With HSE06, we obtain for the complex formed by substitutional Pt and the O interstitial in silicon (charge +1, spin 1/2, about Cs symmetry, nucleus: Si with 4 Si at 2.35 to 2.37 Å, 6.03 Å from the atom with the most spin, mean of 2 alike) (remark: probably depends on the cell's size; the isotropic part lacks core polarization) a ²⁹Si principal hyperfine coupling constant (smallest in magnitude) of -4.69 MHz, an intermediate-magnitude principal value of the ²⁹Si hyperfine tensor of -5.05 MHz and a largest-magnitude principal value of the ²⁹Si hyperfine tensor of -13.3 MHz.
Calculations on a Ti substitutional on Si in beta-silicon nitride [P6_3/m] (charge -2, spin 1, about Cs symmetry, nucleus: Si with 4 N at 1.64 to 1.74 Å, 3.17 Å from the atom with the most spin) with HSE06 (remark: the isotropic part lacks core polarization) yield a ²⁹Si principal hyperfine coupling constant (smallest in magnitude) of -10.4 MHz, an intermediate-magnitude principal value of the ²⁹Si hyperfine tensor of -10.9 MHz and a largest-magnitude principal value of the ²⁹Si hyperfine tensor of -13.0 MHz.